Relaxed structures from a DFT study of As on Ga's site at the As core of the Lomer edge dislocation in GaAs (F-43m)

They can include metastable forms and reference structures, such as a clean host or a free molecule. Learned potentials proposed many of the starting structures, and made any amorphous part.

The defect in the dipole's cell (As281Ga279), relaxed in r2SCAN:
560
Lattice="19.9079 -20.1493 -2.0116 19.9108 20.1493 1.9971 0 0 16.0337" pbc="T T T"
Ga 20.098 -17.88 -0.012
As 18.129 -16.492 0.007
As 22.145 -16.467 0.026
Ga 24.446 -12.26 -0.004
Ga 20.446 -12.241 -0.006
Ga 16.548 -12.139 -0.007
Ga 12.638 -11.987 -0.007
As 26.522 -10.87 -0.008
As 18.534 -10.75 -0.006
As 22.457 -10.803 -0.008
As 10.621 -10.681 -0.005
As 14.638 -10.678 -0.006
Ga 8.624 -6.674 -0.003
Ga 12.589 -6.672 -0.005
Ga 16.49 -6.562 -0.006
Ga 20.36 -6.473 -0.008
Ga 24.369 -6.468 -0.009
Ga 28.454 -6.385 -0.01
Ga 32.546 -6.416 -0.012
As 10.605 -5.36 -0.004
As 6.717 -5.221 -0.003
As 14.496 -5.223 -0.005
As 18.348 -5.035 -0.007
As 22.311 -5.026 -0.008
As 26.347 -4.976 -0.01
As 34.641 -5.025 -0.012
As 30.505 -4.867 -0.011
Ga 9.398 -1.236 -0.004
Ga 11.83 -1.241 -0.004
As 37.331 -0.928 -0.015
Ga 5.56 -0.807 -0.001
Ga 15.673 -0.821 -0.006
Ga 19.689 -0.743 -0.007
Ga 23.726 -0.7 -0.009
Ga 33.219 -0.687 -0.012
Ga 1.506 -0.628 0
Ga 27.816 -0.626 -0.011
As 19.565 -19.365 1.953
Ga 18.305 -15.077 2.004
Ga 22.306 -15.084 2.029
As 20.344 -13.656 2.004
As 24.381 -13.697 2.011
As 16.48 -13.515 1.998
Ga 18.526 -9.357 1.998
Ga 22.452 -9.36 1.997
Ga 26.499 -9.387 1.998
Ga 10.614 -9.335 1.998
Ga 14.622 -9.331 1.997
As 8.604 -8.019 2
As 12.619 -8.015 1.998
As 16.573 -7.931 1.998
As 20.466 -7.895 1.997
As 24.461 -7.924 1.996
As 28.508 -7.876 1.996
Ga 10.601 -4.027 2
Ga 6.826 -3.858 2.001
Ga 14.378 -3.863 2
Ga 18.152 -3.623 1.997
Ga 22.122 -3.595 1.995
Ga 34.698 -3.62 2.026
Ga 26.207 -3.523 1.994
Ga 30.486 -3.376 1.995
As 8.777 -2.508 1.999
As 12.43 -2.515 2.001
As 5.099 -2.208 1.997
As 16.102 -2.213 1.998
As 20.042 -2.148 1.997
As 24.051 -2.118 1.996
As 28.208 -2.028 1.995
As 32.774 -2.049 2.008
Ga 8.197 1.915 2.003
Ga 13.05 1.909 1.999
Ga 4.085 2.118 2.003
Ga 17.182 2.096 1.997
Ga 21.196 2.144 1.996
Ga 25.138 2.204 1.996
Ga 36.02 2.169 1.991
Ga 28.812 2.673 1.989
Ga 32.288 2.664 1.988
As 10.625 3.108 2.002
As 6.266 3.481 2.004
As 14.995 3.464 1.999
As 19.101 3.581 1.997
As 23.075 3.634 1.996
As 26.786 3.925 1.992
As 34.335 3.879 1.966
As 30.553 4.263 1.989
Ga 8.602 7.717 2.002
Ga 12.633 7.711 2
Ga 16.711 7.859 1.998
Ga 20.705 7.896 1.997
Ga 24.599 8.006 1.995
Ga 28.514 8.168 1.992
As 10.615 9.235 2.001
As 14.629 9.256 1.999
As 18.688 9.331 1.998
As 22.61 9.394 1.995
As 26.505 9.469 1.994
Ga 24.631 13.594 1.995
Ga 16.744 13.666 1.999
Ga 20.761 13.678 1.997
As 18.797 15.119 1.998
As 22.768 15.12 1.996
As 36.822 -2.243 2.056
Ga 19.948 -18.004 3.988
As 22.046 -16.553 3.998
As 18.079 -16.503 4.002
Ga 24.445 -12.259 4.013
Ga 20.442 -12.236 4.005
Ga 16.542 -12.138 4.002
Ga 12.638 -11.993 3.994
As 26.521 -10.869 4.006
As 22.456 -10.801 4.003
As 10.621 -10.684 3.999
As 14.634 -10.677 4.002
As 18.528 -10.749 4.003
Ga 8.626 -6.677 4.006
Ga 12.589 -6.673 4.003
Ga 16.49 -6.562 4.003
Ga 20.36 -6.472 4
Ga 24.37 -6.465 3.999
Ga 28.458 -6.38 4
Ga 32.547 -6.418 4.014
As 10.606 -5.361 4.004
As 6.72 -5.223 4.004
As 14.496 -5.223 4.004
As 18.347 -5.035 4.001
As 22.311 -5.025 4
As 26.349 -4.975 3.999
As 34.649 -5.034 4.032
As 30.511 -4.865 4.001
Ga 9.39 -1.237 4.004
Ga 11.825 -1.237 4.004
Ga 5.54 -0.818 4.002
Ga 15.672 -0.821 4.002
Ga 1.52 -0.735 3.997
Ga 19.688 -0.742 4.001
Ga 23.726 -0.699 4
Ga 37.32 -0.682 3.986
Ga 27.817 -0.622 4
Ga 33.224 -0.631 4
As 7.743 0.532 4.003
As 13.477 0.528 4.003
As 3.669 0.704 4
As 17.552 0.693 4.001
As 21.585 0.743 4.001
As 25.623 0.814 4.001
As 35.429 0.821 3.998
As 29.289 1.338 3.997
As 31.777 1.34 3.998
Ga 10.621 4.632 4.007
Ga 6.413 4.919 4.011
Ga 14.833 4.905 4.003
Ga 18.888 5.004 4.001
Ga 22.856 5.051 4
Ga 26.687 5.3 3.996
Ga 34.397 5.275 3.976
Ga 30.536 5.569 3.992
As 8.589 6.216 4.008
As 12.654 6.209 4.005
As 16.797 6.407 4.003
As 20.817 6.473 4.001
As 24.671 6.626 3.998
As 28.525 6.83 3.995
As 32.556 6.813 3.986
Ga 10.605 10.733 4.008
Ga 14.633 10.743 4.005
Ga 18.685 10.777 4.002
Ga 22.608 10.791 3.999
Ga 26.51 10.817 3.998
As 16.668 12.209 4.004
As 24.558 12.22 3.997
As 12.613 12.251 4.01
As 20.663 12.25 4
Ga 18.971 16.556 3.998
Ga 22.937 16.552 3.989
As 21.041 18.038 3.972
As 19.554 -19.395 6.006
Ga 18.296 -15.089 6.005
Ga 22.258 -15.138 6.005
As 20.331 -13.664 6.005
As 24.347 -13.728 6.003
As 16.478 -13.515 6.007
Ga 18.523 -9.355 6.006
Ga 22.451 -9.355 6.004
Ga 26.504 -9.38 6.004
Ga 10.618 -9.343 6.008
Ga 14.619 -9.331 6.007
As 8.607 -8.024 6.009
As 12.617 -8.015 6.007
As 16.57 -7.931 6.007
As 20.464 -7.894 6.005
As 24.462 -7.922 6.003
As 28.513 -7.872 6.004
Ga 10.608 -4.029 6.008
Ga 6.837 -3.862 6.009
Ga 14.379 -3.862 6.008
Ga 18.154 -3.623 6.005
Ga 22.125 -3.594 6.004
Ga 26.216 -3.52 6.003
Ga 34.822 -3.53 6
Ga 30.517 -3.366 6.001
As 8.784 -2.511 6.008
As 12.432 -2.512 6.008
As 5.113 -2.211 6.009
As 16.104 -2.213 6.006
As 20.044 -2.147 6.005
As 24.055 -2.117 6.004
As 36.991 -2.121 5.988
As 28.22 -2.025 6.003
As 32.824 -2.03 6.004
Ga 8.175 1.909 6.009
Ga 13.046 1.909 6.007
Ga 4.047 2.101 6.008
Ga 17.179 2.096 6.005
Ga 21.192 2.144 6.005
Ga 25.131 2.204 6.005
Ga 35.936 2.21 6.004
Ga 28.797 2.677 6.001
Ga 32.265 2.679 6.003
As 10.614 3.104 6.009
As 6.236 3.47 6.01
As 14.992 3.463 6.007
As 19.098 3.581 6.006
As 23.07 3.634 6.005
As 26.774 3.929 6.002
As 34.288 3.929 6
As 30.53 4.274 6.001
Ga 8.6 7.717 6.013
Ga 12.632 7.711 6.01
Ga 16.712 7.859 6.007
Ga 20.705 7.897 6.005
Ga 24.598 8.006 6.002
Ga 28.513 8.167 5.999
As 10.614 9.235 6.013
As 14.629 9.256 6.009
As 18.689 9.332 6.007
As 22.61 9.395 6.003
As 26.505 9.469 6.001
Ga 24.63 13.596 5.998
Ga 16.753 13.664 6.01
Ga 20.764 13.679 6.002
As 18.803 15.122 6.006
As 22.77 15.127 5.995
Ga 19.948 -18.004 8.023
As 22.046 -16.553 8.011
As 18.079 -16.503 8.009
Ga 24.444 -12.26 7.994
Ga 20.442 -12.237 8.005
Ga 16.541 -12.138 8.011
Ga 12.638 -11.992 8.021
As 26.52 -10.871 8
As 22.455 -10.801 8.004
As 10.621 -10.684 8.017
As 14.634 -10.676 8.012
As 18.528 -10.749 8.009
Ga 8.629 -6.678 8.013
Ga 12.591 -6.674 8.012
Ga 16.491 -6.562 8.011
Ga 20.362 -6.472 8.009
Ga 24.374 -6.464 8.007
Ga 28.465 -6.377 8.007
Ga 32.575 -6.387 8.005
As 10.609 -5.361 8.013
As 6.724 -5.225 8.013
As 14.497 -5.223 8.012
As 18.349 -5.035 8.01
As 22.314 -5.025 8.008
As 26.354 -4.973 8.007
As 34.691 -4.983 8.005
As 30.522 -4.858 8.006
Ga 9.391 -1.237 8.013
Ga 11.826 -1.238 8.013
Ga 5.543 -0.821 8.015
Ga 15.673 -0.821 8.01
Ga 1.534 -0.739 8.016
Ga 19.688 -0.742 8.01
Ga 23.725 -0.699 8.008
Ga 37.331 -0.699 8.003
Ga 27.817 -0.622 8.007
Ga 33.238 -0.622 8.005
As 7.742 0.53 8.014
As 13.476 0.528 8.011
As 3.67 0.699 8.016
As 17.552 0.693 8.009
As 21.584 0.743 8.009
As 25.622 0.815 8.009
As 35.435 0.815 8.003
As 29.285 1.34 8.006
As 31.773 1.34 8.005
Ga 10.614 4.628 8.013
Ga 6.397 4.911 8.014
Ga 14.831 4.905 8.011
Ga 18.886 5.004 8.01
Ga 22.853 5.051 8.009
Ga 26.682 5.304 8.007
Ga 34.377 5.306 8.005
Ga 30.528 5.575 8.006
As 8.578 6.209 8.013
As 12.65 6.206 8.012
As 16.796 6.406 8.011
As 20.815 6.473 8.009
As 24.667 6.629 8.008
As 28.518 6.835 8.007
As 32.538 6.833 8.005
Ga 10.607 10.733 8.02
Ga 14.639 10.744 8.014
Ga 18.689 10.777 8.012
Ga 22.61 10.791 8.007
Ga 26.511 10.817 8.006
As 12.616 12.249 8.026
As 16.675 12.209 8.016
As 24.559 12.222 8.004
As 20.667 12.252 8.007
Ga 22.973 16.53 8.006
Ga 19.012 16.553 8.011
As 21.085 18.009 8.005
Ga 18.305 -15.077 10.007
Ga 22.305 -15.084 9.981
As 20.343 -13.656 10.006
As 24.381 -13.698 9.996
As 16.48 -13.515 10.016
Ga 18.527 -9.357 10.014
Ga 22.452 -9.36 10.01
Ga 26.5 -9.388 10.007
Ga 10.614 -9.335 10.019
Ga 14.623 -9.331 10.016
As 8.604 -8.018 10.019
As 12.619 -8.015 10.017
As 16.573 -7.931 10.015
As 20.466 -7.895 10.013
As 24.462 -7.925 10.01
As 28.509 -7.876 10.007
Ga 10.608 -4.029 10.017
Ga 6.838 -3.862 10.018
Ga 14.379 -3.862 10.016
Ga 18.154 -3.623 10.014
Ga 22.125 -3.595 10.013
Ga 26.216 -3.52 10.011
Ga 34.822 -3.53 10.009
Ga 30.516 -3.367 10.01
As 8.784 -2.511 10.017
As 12.432 -2.512 10.018
As 5.113 -2.212 10.022
As 16.104 -2.213 10.014
As 20.044 -2.148 10.014
As 24.055 -2.118 10.012
As 36.991 -2.121 10.018
As 28.22 -2.025 10.01
As 32.824 -2.03 10.006
Ga 8.175 1.909 10.02
Ga 13.046 1.909 10.015
Ga 4.047 2.101 10.024
Ga 17.179 2.096 10.014
Ga 21.192 2.144 10.013
Ga 25.131 2.204 10.012
Ga 35.935 2.21 10.002
Ga 28.797 2.677 10.011
Ga 32.266 2.68 10.007
As 10.614 3.103 10.017
As 6.236 3.47 10.019
As 14.992 3.463 10.015
As 19.098 3.581 10.014
As 23.07 3.635 10.013
As 26.774 3.929 10.011
As 34.288 3.929 10.009
As 30.53 4.274 10.011
Ga 8.597 7.712 10.014
Ga 12.633 7.709 10.016
Ga 16.713 7.858 10.015
Ga 20.707 7.896 10.014
Ga 24.598 8.007 10.013
Ga 28.512 8.169 10.013
As 10.611 9.227 10.016
As 14.63 9.254 10.016
As 18.691 9.33 10.015
As 22.611 9.397 10.013
As 26.503 9.472 10.013
Ga 24.639 13.588 10.012
Ga 16.764 13.675 10.016
Ga 20.772 13.674 10.014
As 18.819 15.121 10.015
As 22.781 15.117 10.013
As 19.565 -19.365 10.059
Ga 20.097 -17.881 12.024
As 18.129 -16.493 12.003
As 22.145 -16.468 11.984
Ga 24.446 -12.26 12.011
Ga 20.446 -12.242 12.016
Ga 16.548 -12.139 12.02
Ga 12.638 -11.987 12.022
As 26.522 -10.871 12.012
As 18.534 -10.75 12.018
As 22.457 -10.803 12.015
As 10.621 -10.68 12.022
As 14.638 -10.678 12.02
Ga 8.625 -6.675 12.023
Ga 12.59 -6.672 12.021
Ga 16.491 -6.562 12.019
Ga 20.361 -6.473 12.017
Ga 24.371 -6.467 12.014
Ga 28.457 -6.383 12.012
Ga 32.547 -6.419 11.995
As 10.606 -5.36 12.022
As 6.719 -5.221 12.024
As 14.497 -5.223 12.02
As 18.348 -5.035 12.018
As 22.312 -5.026 12.017
As 26.349 -4.976 12.014
As 34.648 -5.035 11.977
As 30.51 -4.867 12.01
Ga 9.39 -1.236 12.021
Ga 11.825 -1.237 12.022
Ga 5.54 -0.818 12.028
Ga 15.673 -0.821 12.019
Ga 1.52 -0.735 12.036
Ga 19.688 -0.742 12.018
Ga 23.726 -0.699 12.016
Ga 37.32 -0.682 12.02
Ga 27.817 -0.622 12.013
Ga 33.224 -0.631 12.01
As 7.743 0.532 12.026
As 13.477 0.528 12.02
As 3.668 0.703 12.032
As 17.552 0.693 12.018
As 21.585 0.743 12.017
As 25.623 0.814 12.016
As 35.428 0.821 12.009
As 29.289 1.338 12.015
As 31.777 1.34 12.012
Ga 10.62 4.63 12.019
Ga 6.412 4.917 12.018
Ga 14.834 4.905 12.02
Ga 18.889 5.004 12.019
Ga 22.856 5.051 12.018
Ga 26.687 5.301 12.017
Ga 34.397 5.276 12.033
Ga 30.536 5.57 12.019
As 8.588 6.213 12.019
As 12.655 6.207 12.02
As 16.798 6.406 12.02
As 20.818 6.473 12.018
As 24.671 6.627 12.017
As 28.525 6.831 12.018
As 32.556 6.813 12.023
Ga 10.605 10.731 12.013
Ga 14.638 10.743 12.018
Ga 18.689 10.777 12.018
Ga 22.609 10.792 12.019
Ga 26.51 10.819 12.018
As 12.615 12.248 12.007
As 16.674 12.208 12.016
As 24.558 12.223 12.02
As 20.666 12.252 12.021
Ga 22.973 16.53 12.02
Ga 19.012 16.553 12.019
As 21.085 18.009 12.022
As 36.82 -2.244 13.949
As 19.688 -19.139 14.023
Ga 18.307 -15.09 14.022
Ga 22.303 -15.091 14.021
As 20.343 -13.661 14.021
As 24.381 -13.701 14.02
As 16.487 -13.517 14.024
Ga 18.527 -9.358 14.023
Ga 22.453 -9.361 14.02
Ga 26.5 -9.388 14.019
Ga 10.615 -9.335 14.025
Ga 14.623 -9.331 14.024
As 8.604 -8.019 14.027
As 12.619 -8.015 14.025
As 16.574 -7.931 14.023
As 20.467 -7.896 14.022
As 24.462 -7.925 14.019
As 28.508 -7.876 14.018
Ga 10.601 -4.027 14.025
Ga 6.825 -3.856 14.027
Ga 14.378 -3.863 14.024
Ga 18.152 -3.623 14.022
Ga 22.122 -3.595 14.021
Ga 34.698 -3.621 13.983
Ga 26.207 -3.524 14.019
Ga 30.485 -3.377 14.016
As 8.777 -2.508 14.026
As 12.43 -2.515 14.025
As 5.098 -2.207 14.034
As 16.103 -2.213 14.023
As 20.042 -2.148 14.022
As 24.051 -2.118 14.02
As 28.208 -2.029 14.017
As 32.774 -2.05 14.002
Ga 8.197 1.914 14.027
Ga 13.05 1.909 14.024
Ga 4.085 2.117 14.029
Ga 17.182 2.096 14.022
Ga 21.197 2.144 14.021
Ga 25.138 2.204 14.021
Ga 36.02 2.169 14.015
Ga 28.812 2.674 14.023
Ga 32.287 2.664 14.022
As 10.625 3.107 14.024
As 6.266 3.48 14.025
As 14.996 3.463 14.024
As 19.102 3.58 14.023
As 23.075 3.634 14.022
As 26.786 3.925 14.021
As 34.335 3.879 14.043
As 30.553 4.264 14.022
Ga 8.602 7.717 14.023
Ga 12.634 7.711 14.024
Ga 16.713 7.859 14.023
Ga 20.706 7.897 14.022
Ga 24.599 8.006 14.021
Ga 28.514 8.168 14.021
As 10.615 9.235 14.022
As 14.63 9.256 14.023
As 18.689 9.332 14.023
As 22.611 9.395 14.022
As 26.505 9.469 14.021
Ga 24.63 13.597 14.026
Ga 16.752 13.663 14.021
Ga 20.764 13.679 14.027
As 18.803 15.122 14.023
As 22.769 15.127 14.032
As 7.761 0.538 16.032
As 13.478 0.528 16.028
As 3.704 0.72 16.033
As 17.553 0.693 16.026
As 21.586 0.743 16.025
As 35.487 0.704 16.02
As 25.625 0.814 16.025
As 29.3 1.325 16.023
As 31.795 1.318 16.022
Ga 10.623 4.632 16.03
Ga 6.418 4.92 16.031
Ga 14.835 4.905 16.028
Ga 18.889 5.004 16.027
Ga 22.857 5.05 16.026
Ga 26.688 5.301 16.024
Ga 34.394 5.293 16.021
Ga 30.538 5.571 16.022
As 8.592 6.218 16.03
As 12.656 6.209 16.029
As 16.799 6.407 16.028
As 20.818 6.473 16.026
As 24.671 6.627 16.024
As 28.526 6.83 16.023
As 32.552 6.823 16.021
Ga 10.606 10.733 16.027
Ga 14.634 10.743 16.028
Ga 18.685 10.777 16.028
Ga 22.608 10.791 16.026
Ga 26.511 10.818 16.025
As 16.668 12.209 16.027
As 24.558 12.22 16.026
As 12.613 12.251 16.024
As 20.663 12.25 16.028
Ga 18.971 16.556 16.031
Ga 22.936 16.553 16.038
As 21.041 18.038 16.055
